rhombohedral SSbSc$_2$ (R3m)
functional: DFT (r2SCAN)
remark: metallic, and in good metals electrons carry most of the heat
electronic part of the thermal conductivity at 300 K derived from the electrical resistivity via the W–F law: 8.0 W m-1 K-1
bulk-to-shear modulus ratio: 1.62
P-wave velocity V$_P$: 5.57 km/s
shear sound velocity: 3.24 km/s
average sound speed v$_{avg}$: 3.60 km/s
Θ$_D$: 386 K
κ$_L$,min: 0.87 W m-1 K-1

hexagonal CuInLa (P$\bar{6}$2m)
functional: DFT (r2SCAN)
remark: metallic, and in good metals electrons carry most of the heat
electronic part of the thermal conductivity at 300 K derived from the electrical resistivity via the W–F law: 9.8 W m-1 K-1
bulk-to-shear modulus ratio: 2.15
P-wave velocity V$_P$: 3.80 km/s
shear sound velocity: 2.03 km/s
average sound speed v$_{avg}$: 2.27 km/s
Θ$_D$: 236 K
κ$_L$,min: 0.53 W m-1 K-1

tetragonal Ti$_4$WZn$_3$ (P4/mmm)
functional: DFT (r2SCAN)
remark: metallic, and in good metals electrons carry most of the heat
electronic part of the thermal conductivity at 300 K derived from the electrical resistivity via the W–F law: 19 W m-1 K-1
bulk-to-shear modulus ratio: 2.13
P-wave velocity V$_P$: 5.29 km/s
shear sound velocity: 2.84 km/s
average sound speed v$_{avg}$: 3.17 km/s
Θ$_D$: 378 K
κ$_L$,min: 0.98 W m-1 K-1

hexagonal AsCTi$_2$ (P6$_3$/mmc)
functional: DFT (r2SCAN)
remark: metallic, and in good metals electrons carry most of the heat
electronic part of the thermal conductivity at 300 K derived from the electrical resistivity via the W–F law: 17 W m-1 K-1
bulk-to-shear modulus ratio: 2.29
P-wave velocity V$_P$: 7.09 km/s
shear sound velocity: 3.73 km/s
average sound speed v$_{avg}$: 4.17 km/s
Θ$_D$: 524 K
κ$_L$,min: 1.4 W m-1 K-1

B19 WIr (Pmma)
functional: DFT (r2SCAN)
remark: metallic, and in good metals electrons carry most of the heat
electronic part of the thermal conductivity at 300 K derived from the electrical resistivity via the W–F law: 62 W m-1 K-1
bulk-to-shear modulus ratio: 1.84
P-wave velocity V$_P$: 5.43 km/s
shear sound velocity: 3.05 km/s
average sound speed v$_{avg}$: 3.39 km/s
Θ$_D$: 411 K
κ$_L$,min: 1.1 W m-1 K-1

rhombohedral niobium indium carbide (R3m)
functional: DFT (r2SCAN)
remark: metallic, and in good metals electrons carry most of the heat
electronic part of the thermal conductivity at 300 K derived from the electrical resistivity via the W–F law: 32 W m-1 K-1
bulk-to-shear modulus ratio: 1.59
P-wave velocity V$_P$: 6.16 km/s
shear sound velocity: 3.60 km/s
average sound speed v$_{avg}$: 3.99 km/s
Θ$_D$: 474 K
κ$_L$,min: 1.2 W m-1 K-1

tetragonal AgTaZr (P4/nmm)
functional: DFT (r2SCAN)
remark: metallic, and in good metals electrons carry most of the heat
electronic part of the thermal conductivity at 300 K derived from the electrical resistivity via the W–F law: 24 W m-1 K-1
bulk-to-shear modulus ratio: 2.63
P-wave velocity V$_P$: 4.33 km/s
shear sound velocity: 2.17 km/s
average sound speed v$_{avg}$: 2.44 km/s
Θ$_D$: 271 K
κ$_L$,min: 0.67 W m-1 K-1

HoNiP (P63/mmc)
functional: DFT (r2SCAN)
remark: metallic, and in good metals electrons carry most of the heat
electronic part of the thermal conductivity at 300 K derived from the electrical resistivity via the W–F law: 25 W m-1 K-1
bulk-to-shear modulus ratio: 1.96
P-wave velocity V$_P$: 5.18 km/s
shear sound velocity: 2.85 km/s
average sound speed v$_{avg}$: 3.18 km/s
Θ$_D$: 372 K
κ$_L$,min: 0.94 W m-1 K-1

hexagonal AlZn$_7$ (P$\bar{6}$m2)
functional: DFT (r2SCAN)
remark: metallic, and in good metals electrons carry most of the heat
Wiedemann–Franz estimate of the electron thermal conductivity in PBEsol at 300 K: 54 W m-1 K-1
bulk-to-shear modulus ratio: 2.64
P-wave velocity V$_P$: 4.16 km/s
shear sound velocity: 2.09 km/s
average sound speed v$_{avg}$: 2.34 km/s
Θ$_D$: 284 K
κ$_L$,min: 0.77 W m-1 K-1

PdPt7 (Fm-3m)
functional: DFT (r2SCAN)
remark: metallic, and in good metals electrons carry most of the heat
electronic part of the thermal conductivity at 300 K derived from the electrical resistivity via the W–F law: 64 W m-1 K-1
bulk-to-shear modulus ratio: 4.26
P-wave velocity V$_P$: 4.08 km/s
shear sound velocity: 1.72 km/s
average sound speed v$_{avg}$: 1.95 km/s
Θ$_D$: 234 K
κ$_L$,min: 0.68 W m-1 K-1

orthorhombic ordered Ba$_{0.5}$Sr$_{0.5}$Al$_2$ (Imm2)
functional: DFT (r2SCAN)
remark: metallic, and in good metals electrons carry most of the heat
Wiedemann–Franz estimate of the electron thermal conductivity in PBEsol at 300 K: 25 W m-1 K-1
bulk-to-shear modulus ratio: 1.21
P-wave velocity V$_P$: 5.03 km/s
shear sound velocity: 3.16 km/s
average sound speed v$_{avg}$: 3.48 km/s
Θ$_D$: 348 K
κ$_L$,min: 0.71 W m-1 K-1

tetragonal CoNb$_2$ (I4/mcm)
functional: DFT (r2SCAN)
remark: metallic, and in good metals electrons carry most of the heat
electronic part of the thermal conductivity at 300 K derived from the electrical resistivity via the W–F law: 16 W m-1 K-1
bulk-to-shear modulus ratio: 3.13
P-wave velocity V$_P$: 5.83 km/s
shear sound velocity: 2.76 km/s
average sound speed v$_{avg}$: 3.10 km/s
Θ$_D$: 372 K
κ$_L$,min: 1.0 W m-1 K-1